We ran r2SCAN meta-GGA on an O atom (bonded to 2 Ga and 1 Zn; 3.02 Å from the defect) at an O vacancy with one H 4.1 Å away (charge -1; as H on metal; the missing O was bonded to 2 Ga and 1 Zn; the metals nearest to the vacant site are Zn at 1.3 Å, Ga at 1.4 Å, Ga at 2.5 Å, Ga at 3.3 Å and Ga at 3.7 Å) in amorphous Ga-Zn oxide (Ga:Zn = 2:1) (remark: not checked against measurements; a learned potential made the glass; metals trap two of the electrons; includes a lasting rearrangement of the glass; without the cell's charged background, about 0.2 eV higher per unit of positive charge; with the core hole its sign may differ) and found that its initial-state ΔBE(O 1s) vs. the O mean in the defect-free film is 0.13 eV and its defect-induced initial-state shift in the O 1s binding energy of the same atom is -0.62 eV. We ran r2SCAN meta-GGA on an O atom (bonded to 2 In and 1 Ga; 3.80 Å from the defect) at an O vacancy with one H 4.1 Å away (charge +1; as H on metal; the missing O was bonded to 3 Ga; the metals nearest to the vacant site are Ga at 2.2 Å, Ga at 2.6 Å, Ga at 2.9 Å, Ga at 3.1 Å and Ga at 3.1 Å) in amorphous ternary oxide containing indium and gallium in a mole ratio of 1 to 5 (remark: not checked against measurements; a learned potential made the glass; without the cell's charged background, about 0.2 eV higher per unit of positive charge; with the core hole its sign may differ) and found that its initial-state ΔBE(O 1s) vs. the O mean in the defect-free film is -0.12 eV and its defect-induced initial-state shift in the O 1s binding energy of the same atom is -0.11 eV. When the aqueous oxidation of the Si-H bond of Si(SiH3)3-H (a cluster model of silicon) by HO2⁻ (2 further explicit waters, etchant at 1 mol/L, multistep oxidation) is calculated with DLPNO-CCSD(T)/CBS//B3LYP-D4 plus ωB97M-V/SMD solvation (remark: this method missed its lab check), the Δ‡G at 25 °C (greatest increase from the reactants or any preceding local minimum) is 83.5 kJ mol⁻¹ and the base-10 logarithm of the per-bond Eyring rate in s⁻¹ at 25 °C and an etchant concentration of 1 mol L⁻¹ is -1.8. When Au3Hf (Pmmn) (top-surface normal (110), J in the surface plane, J ⊥ [001], single crystal, p = 0, b > a setting) is calculated with r2SCAN + a Boltzmann size-effect model (remark: not checked against measurements; its bulk resistivity comes from a calculation that missed its lab check), the resistivity of a 5 nm wide square wire at 295 K is 33.9 μΩ·cm, the resistivity of a 10 nm wide square wire at 295 K is 25.4 μΩ·cm and the resistivity of a 20 nm wide square wire at 295 K is 21.2 μΩ·cm.